DFT results

CuIn5Se4S4 [P-42m] by r2SCAN -> ΔEf -0.68 eV/atom
SbTeSe2 [P1] by vdW-DF-cx -> ΔEf -0.05 eV/atom
LuGa3(NO2)4(NO3)16 [I-4] by HSE06+D3 -> ΔEf -0.46 eV/atom
PrCuSn2 [Cmcm] by r2SCAN -> ΔEf -0.54 eV/atom
Fe2Pt3Al [Cmmm] by r2SCAN -> ΔEf -0.57 eV/atom
CaLaGe2 [Amm2] by r2SCAN -> ΔEf -0.83 eV/atom
Pb3Bi2Te2Se4 [R-3m] by r2SCAN+rVV10 -> ΔEf -0.52 eV/atom
Pr3TaO4I6 [P63/m] by r2SCAN+rVV10 -> ΔEf -2.42 eV/atom
RbNaPrNbO5 [P4/nmm] by r2SCAN -> ΔEf -2.89 eV/atom
Ti16Sn7O46(CO2) [C2/m] by r2SCANh -> ΔEf -2.74 eV/atom
MgCdSe2 [P-4m2] by r2SCAN+rVV10 -> ΔEf -1.09 eV/atom
Zn2GeSiN4 [P21] by HSE06 -> ΔEf -0.56 eV/atom